Calculations on SiBr<sub>2</sub>Cl in C2/m with r²SCAN yield a ΔH<sub>f</sub> of -1.01 eV/atom. Calculations on MgAg<sub>3</sub>In<sub>3</sub> in Ia-3d with r²SCAN yield a ΔH<sub>f</sub> of -0.06 eV/atom. In experiments on Sr3(AsO4)2 (R-3m), the formation enthalpy is -761 kcal/mol (precipitated). With r²SCAN, we obtain for Sr<sub>3</sub>(AsO<sub>4</sub>)<sub>2</sub> in R-3m a ΔH<sub>f</sub> of -2.52 eV/atom. With r²SCAN, we obtain for ZnNi<sub>2</sub>WO<sub>6</sub> in R3 a ΔH<sub>f</sub> of -1.71 eV/atom. With r²SCAN, we obtain for MgP<sub>2</sub> in P4<sub>1</sub>2<sub>1</sub>2 a ΔH<sub>f</sub> of -0.48 eV/atom. With r²SCAN+rVV10, we obtain for 1T-ZrSe<sub>2</sub> in P-3m1 a ΔH<sub>f</sub> of -1.57 eV/atom. Calculations on Nd<sub>3</sub>MnBi<sub>5</sub> in P6<sub>3</sub>/mcm with r²SCAN+rVV10 yield a ΔH<sub>f</sub> of -0.74 eV/atom. With r²SCAN, we obtain for MnNi<sub>5</sub> in Cmmm a ΔH<sub>f</sub> of -0.13 eV/atom. Calculations on Hf<sub>8</sub>Ge(CN<sub>2</sub>)<sub>3</sub>N<sub>10</sub> in P-3m1 with r²SCANh yield a ΔH<sub>f</sub> of -1.18 eV/atom. Calculations on Y<sub>4</sub>PtSe<sub>3</sub> in I4/mmm with optB86b-vdW yield a ΔH<sub>f</sub> of -1.68 eV/atom. Calculations on ordered Ca<sub>6</sub>Ge<sub>0.875</sub>Si<sub>0.125</sub>O<sub>8</sub> in Fm-3m with r²SCAN yield a ΔH<sub>f</sub> of -2.97 eV/atom. With r²SCAN0, we obtain for LuHf<sub>7</sub>O<sub>16</sub> in Fm-3m a ΔH<sub>f</sub> of -3.66 eV/atom. With rev-vdW-DF2, we obtain for InGaTe in P21/m a ΔH<sub>f</sub> of -0.18 eV/atom. Calculations on CaCu<sub>4</sub>Ga<sub>2</sub> in P4<sub>2</sub>/mnm with r²SCAN yield a ΔH<sub>f</sub> of -0.21 eV/atom. Calculations on AgAs<sub>2</sub> in C2/c with r²SCAN yield a ΔH<sub>f</sub> of 0.04 eV/atom. With r²SCAN, we obtain for AgCdInS<sub>3</sub> in Cm a ΔH<sub>f</sub> of -0.64 eV/atom. With r²SCANh, we obtain for Mg<sub>32</sub>C<sub>15</sub>Sb in Im-3m a ΔH<sub>f</sub> of 0.19 eV/atom. Calculations on Ti2ZnN in P63/mmc with GGA-PBEsol yield a ΔH<sub>f</sub> of -1.14 eV/atom. With r²SCAN+rVV10, we obtain for C<sub>6</sub>O<sub>2</sub>F<sub>4</sub> in P2<sub>1</sub>/c a ΔH<sub>f</sub> of -0.79 eV/atom. Calculations on TlAg7Ga8O16 in C2/m with r²SCANh yield a ΔH<sub>f</sub> of -1.42 eV/atom. With r²SCAN, we obtain for V<sub>2</sub>In in I4/mmm a ΔH<sub>f</sub> of -0.03 eV/atom. With r²SCAN+rVV10, we obtain for AgCd2GaTe4 in I-4 a ΔH<sub>f</sub> of -0.40 eV/atom. With r²SCAN+rVV10, we obtain for Cu<sub>2</sub>CdSiSeS<sub>3</sub> in Cm a ΔH<sub>f</sub> of -0.59 eV/atom. With r²SCAN+rVV10, we obtain for KBS<sub>2</sub> in R-3c a ΔH<sub>f</sub> of -1.02 eV/atom. Calculations on ordered Ba<sub>0.125</sub>Sr<sub>1.875</sub>In<sub>2</sub>O<sub>5</sub> in P1 with r²SCANh yield a ΔH<sub>f</sub> of -2.35 eV/atom. Calculations on Pd<sub>4</sub>Cu<sub>5</sub> in Immm with r²SCAN yield a ΔH<sub>f</sub> of -0.09 eV/atom. Calculations on ordered Cu<sub>2</sub>Mg<sub>0.125</sub>Cd<sub>0.875</sub>SnS<sub>4</sub> in I-42m with r²SCANh yield a ΔH<sub>f</sub> of -0.59 eV/atom. With r²SCANh, we obtain for Zn8Ta7SbO28 in Cm a ΔH<sub>f</sub> of -2.37 eV/atom. Calculations on Al in Fm-3m with r²SCAN yield a ΔH<sub>f</sub> of 0.00 eV/atom. With r²SCANh, we obtain for YGa<sub>15</sub>As<sub>12</sub>P<sub>4</sub> in R3m a ΔH<sub>f</sub> of -0.51 eV/atom. Calculations on Pr<sub>5</sub>Pb<sub>2</sub>Bi<sub>2</sub> in Cmce with r²SCAN yield a ΔH<sub>f</sub> of -0.95 eV/atom. Calculations on Bi<sub>2</sub>Ge<sub>2</sub>S<sub>5</sub> in P-3m1 with r²SCAN+D4 yield a ΔH<sub>f</sub> of -0.29 eV/atom.